According to r²SCAN+D3(BJ), neutral V$_{P}$ (site 2 of 2) in triclinic In$_{6}$NP$_{2}$As$_{3}$ (P1, No. 1) (vs. pure elements, 24 atoms/cell) has a formation enthalpy of 2.4 eV.
According to MS0, orthorhombic TaIr$_{5}$(100) surface (Cmmm, No. 65) (3.9 Å thick) (remark: doubtful: it includes the strain energy of another functional's geometry) has a γ$_{surf}$ of 3.5 J/m².